Simulation summary

Formula & Symmetry & System & Method & Remark & Result \\
\hline
La₃Ba & R-3m & (11-20) face, 11.2 Å film & PET-OMAD-S (machine-learned potential) & - & surface energy per unit area 0.43 J/m² \\
NaPSe₃ & P-1 & - & GGA-PBEsol & - & effective mass of electrons 0.63 m_0 \\
Cd3HgMg2O6 & P1 & - & HSE & - & computed bandgap 1.83 eV \\
Ti3SiC & Pnma & - & PET-OMAD-S (machine-learned potential) & - & ΔH_f -0.89 eV atom⁻¹ \\
Cu₂AuMg & P4/mmm & neutral copper vacancy, 32-atom cell, from the pure elements & PET-MAD-S 1.6 (machine-learned potential) & - & defect formation enthalpy ΔH_f 0.51 eV \\
TaO₂F & Imma & hafnium-for-tantalum substitution, 1 in 8 & GGA-PBEsol & doubtful & total spin moment per cell 0.333 Bohr magnetons; maximum atom-resolved spin moment 0.032 Bohr magnetons \\
BiSb₃Se₆ & P2₁/m & - & MS1 & doubtful: it includes the strain energy of another functional's geometry & ΔH_f -0.22 eV atom⁻¹ \\
ZnCaGe & P-62m & - & HSE & - & average DOS within approximately ±0.2 eV of the Fermi level 0.049 states/eV per atom \\
SO₃ & P2₁/c & tin-for-sulfur substitution, 1 in 8 & HISS & doubtful & computed largest spacing between adjacent energy levels near the Fermi level 4.693 eV \\
Mg2HfTiO6 & R3 & - & GGA-PBEsol & - & harmonic average of the effective mass of holes over crystal directions 1.857 m_0 \\
NiCo₃ & Pmmn & (100) face, 11.9 Å film & TM & doubtful: it includes the strain energy of another functional's geometry & surface energy per unit area 2.77 J/m² \\
CaMgPt2Al2 & P-3m1 & - & GGA-PBEsol & - & mean atomic volume 18.6 Å³/atom \\
CdZn3Se2Te2 & P3m1 & (11-20) surface, 4.2 Å film & HSE & - & average nearest-neighbour interatomic distance 2.466 angstrom; film thickness t from the outermost nuclear positions 3.115 angstrom; closest atom–atom distance 2.387 angstrom \\
CdZn4Se3Te2 & C2 & - & r2SCANh & - & computed bandgap 1.74 eV \\
Pd3CuGa2 & P4/mmm & (110) surface, 8.8 Å film & HSE & doubtful: it includes the strain energy of another functional's geometry & surface energy per unit area 1.03 J/m² \\
Ti4MoC5 & R-3m & - & GGA-PBEsol & - & average DOS within approximately ±0.4 eV of the Fermi level 0.269 states/eV per atom; shear modulus (VRH average) 204.3 GPa; E_Hill 495.4 GPa; elastic stiffness coefficient c11 558.9 GPa; elastic stiffness coefficient c12 139.4 GPa; elastic stiffness coefficient c13 164.2 GPa \\
InMg₈ & I4/mmm & - & r²SCAN & - & a-axis lattice constant 9.500 angstrom; cell parameter along the c axis 4.490 angstrom \\
Au₄TiMg & - & film, in (010) orientation,, about 9 Å thick ({001} on the underlying tetragonal axes) & vdW-DF3-opt2 & - & work function Φ 5.24 eV \\
NiTa & P4/nmm & (001) face, 11.5 Å film & HSE & - & average DOS within approximately ±0.2 eV of the Fermi level 0.471 states/eV per atom \\
Ti₂S₃ & R-3 & antimony-for-sulfur substitution, 1 in 18 & LDA & - & average DOS within approximately ±0.4 eV of the Fermi level 0.664 states/eV per atom \\
NiCo₅S₈ & I-4m2 & neutral nickel on the sulfur site (next to 3 Co and 1 Ni), 28-atom cell, from the pure elements & r2SCAN+rVV10 & - & defect formation enthalpy ΔH_f 3.73 eV \\
Ti4Al3 & Cmmm & Zn substituting for Al, 1 in 12 & r²SCAN & - & ΔE_sub 0.30 eV \\
Mn₂Te₃ & P6₃/mcm & (10-11) face, 4.0 Å film & HSE & - & magnetization M 1.60 μB/atom \\
GeBi2Te4 & R-3m & Nb substituting for Bi, 1 in 8 & MACE-MPA-0 (machine-learned potential) & doubtful: it includes the strain energy of another functional's geometry & ΔE_sub 0.53 eV \\
Mn2Au3Al & P4mm & (110) surface, 7.1 Å film & GGA-PBEsol & - & surface energy per unit area 1.05 J/m² \\
ordered Cd₀.₂Zn₀.₈Se₀.₈Te₀.₂ & R3m & (11-20) face, 8.2 Å film & HISS+SOC & doubtful: it includes the strain energy of another functional's geometry & surface energy per unit area 0.27 J/m² \\
Al₃PAs₂ & P6₃mc & (10-10) face, 10.3 Å film & HSEsol & - & computed bandgap 2.16 eV \\
Mn₂HfP₂ & - & film, in (100) orientation,, about 8 Å thick (on the ordered crystal's own axes), with Cr for the outermost Mn & r²SCAN & doubtful & work function Φ 4.21 eV \\
Fe3Ni5 & Cmmm & Cu substituting for Fe (next to 4 Fe and 8 Ni), 1 in 12 & r2SCAN+rVV10 & - & average DOS within approximately ±0.4 eV of the Fermi level 0.642 states/eV per atom; spin polarisation near the Fermi level -57.87 %; total spin moment per cell 47.17 Bohr magnetons; maximum atom-resolved spin moment 3.157 Bohr magnetons \\
CoFe₃Mn₆Ge₆ & P312 & - & MACE-MPA-0 (machine-learned potential) & - & mean atomic volume 13.2 Å³/atom \\
Ge₂SbS₃ & P-1 & neutral sulfur vacancy (next to 1 Ge and 2 Sb), 36-atom cell, from the pure elements & r2SCAN+SOC & doubtful: it includes the strain energy of another functional's geometry & defect formation enthalpy ΔH_f 1.34 eV \\
Ni₅PdPtFe & Pmmm & neutral platinum on the palladium site, 32-atom cell & r²SCAN & - & average DOS within approximately ±0.4 eV of the Fermi level 0.887 states/eV per atom; spin polarisation near the Fermi level -64.82 %; total spin moment per cell 30.94 Bohr magnetons; maximum atom-resolved spin moment 3.274 Bohr magnetons \\